DFT results

[r²SCAN] PdSi in Pnma, No. 62, point defect Pd_{i} (remark: not checked against measurements): pressure derivative of the migration enthalpy, ∂H_m/∂p, for hops along b = -0.6 Å³, Vineyard prefactor for migration along b = 25 THz, modulus of the imaginary phonon frequency at the saddle-point configuration, jump along [010] = 2.4 THz
[r2SCAN+rVV10] Li-Si co-doped wurtzite AlN with 4.17% Li and 8.33% Si on the cation sites, zero external stress, random alloy modelled by one Al42Si4Li2N48 SQS: static relative permittivity ε_r normal to c at constant strain = 7.90, ε_∥(0) for E ∥ c at fixed strain = 9.34
[ωB97M-V/SMD//B3LYP-D4 with 12 explicit outer waters] reaction [SiF4(OH)(H2O)]⁻(aq) ⇌ [SiF4(OH)2]²⁻(aq) + H⁺(aq) (remark: this method missed its lab check; the method's mean absolute error on like measurements is 1.6 log units): −log₁₀ K_a (T = 25 °C) = 8.8, standard-state reaction Gibbs free energy (25 °C) = 50.5 kJ/mol
[transition-state theory on r2SCAN+rVV10] amorphous TiO2 with 4.1 OH/nm², reaction C2H5O* + H2O → EtOH + OH* at a full inhibitor layer of ethanol (bound by EtOH + OH* → C2H5O* + H2O; 4.1 per nm²), cell footprint 1.46 nm², gas pressure set to 10 Pa (remark: this method missed its lab check on layers' densities and losses; one patch of a glass that a learned potential made): log10 of the first-order rate constant for desorption of the gaseous product in s⁻¹ at 250 °C = 11.7, log10 γ (γ = reaction probability per collision) at 250 °C = -3.4
[harmonic transition-state theory on r2SCAN+rVV10//rev-vdW-DF2] the reaction MoF4* → MoF3* + F* on Si-terminated hexagonal MoSi2(10-11) (remark: the same calculation in rev-vdW-DF2 missed its lab check on barriers; the surface itself rearranges; a bond is so stretched that an adsorbate may be little more than its pieces): log10(k_rev/s⁻¹) at 300 °C, per site at unit coverages = -0.8
[r²SCAN] amorphous In-Ga-Zn oxide (In:Ga:Zn = 1:1:4), Zn atom (bonded to 4 O; 3.60 Å from the defect) at an O vacancy holding one H (charge -1; as H on metal; the missing O was bonded to 4 Zn; nearest metals Zn at 1.1 Å, Zn at 1.6 Å, Zn at 2.2 Å, Zn at 3.2 Å and Zn at 3.3 Å) (remark: such values missed their lab check; a learned potential made the glass; metals trap two of the electrons, and in HSE06 such forms are almost never as stable as charge +1; includes a lasting rearrangement of the glass; the sign means little, as η is near 1): C_Q(⁶⁷Zn) = 27.7 MHz, electric field gradient asymmetry parameter = 0.95
[rev-vdW-DF2] α-cristobalite SiO2(101) with 4.9 single silanols per nm², band of the O-C stretch of CH3 bonded to O (the 2nd highest in wavenumber of 3 such; one mode per cell) at the reacting site after the step O-H* + Hf(OMe)4 → O-Hf(OMe)3* + MeOH, 1.6 nm² cell (remark: the product may have lower forms): average length of the bonds undergoing the stretching vibration = 1.422 Å
[LAK ΔSCF on r2SCAN geometries] m-phase HfO2(010) film between TiN(001) contacts with 7.5 added oxygen atoms per square nanometer, O atom (bonded to 2 Ti at 1.93 to 2.14 Å and 2 Hf at 2.13 to 2.46 Å; 4.6 Å from the defect's centre; 1.9 Å into the monoclinic HfO2(010) from the electrode's outer plane) at an O vacancy (2.1 Å into the monoclinic HfO2(010) from the electrode's outer plane) in a stack (remark: atoms' shifts narrowly missed their lab check; one small model of the interface; includes a wider rearrangement of the stack): O 1s BE shift vs. the same atom without the defect = 0.21 eV